DFT results

Within rev-vdW-DF2, the band of the bend of OH bonded to Hf and In (one mode per cell) at the reacting site after the step Hf-O-H* + InMe3 → Hf-O-InMe2* + CH4 (earlier: HfCl4 binds at O-H and loses Cl as HCl, then H2O replaces the grafted group's Cl with OH, releasing HCl (three times)) on SiO₂(101) (α-cristobalite, 4.9 single silanols/nm²) (in-plane cell area of 1.6 nm²) (remark: such values missed their lab check in r2SCAN+rVV10; the product may have lower forms) is found to have a harmonic vibrational wavenumber ν̃ of 627 cm^-1. A gain peak (mostly the umbrella of CH3 bonded to Al) in the infrared difference spectrum (after less before, reacting groups only, field normal to the surface, 20 cm-1 line width) of the step AlHMe2 → AlMe2* + H* on bare Mo(110) (1.1 nm² cell) was studied in r²SCAN+rVV10 (remark: such values missed their lab check in r2SCAN+rVV10; the product may have lower forms), where its harmonic vibrational wavenumber ν̃ equals 1187 cm^-1. Within r²SCAN+rVV10, the band of the symmetric Ru-Si stretch of SiH bonded to three Ru (one mode per cell) at the reacting site after the step SiH3* → SiH2* + H* (earlier: SiH4 dissociates at its bond to H) on adsorbate-free Ru(0001) (in-plane cell area of 1.0 nm²) (remark: such values missed their lab check in r2SCAN+rVV10; other bonds also changed, which the equation doesn't show; the product may have lower forms) is found to have a harmonic vibrational wavenumber ν̃ of 429 cm^-1 and a harmonic frequency ω of the deuterated analog (D for H) of 422 cm^-1. Ta on Hf's site next to interstitial H in HfO2 (Pca21) (charge -2, C1 symmetry, local vibrational mode: the 2nd highest of 3) was studied in DFT (r2SCAN), where its ω_harm equals 1333 cm^-1 and its wavenumber ν̃ in the harmonic approximation for ²H on the defect's H site equals 968 cm^-1. The band of the antisymmetric Si-N stretch of NH bonded to two Si (one mode per cell) at the reacting site before the step Mo(CO)6 → Mo(CO)5* + CO on β-Si3N4(0001) with 6.0 NH2 and 6.0 NH per nm² (1.5 nm² cell) was studied in DFT (PBEsol) (remark: such values missed their lab check in r2SCAN+rVV10; less sure, as it couples to atoms that were held), where its harmonic vibrational wavenumber ν̃ equals 931 cm^-1.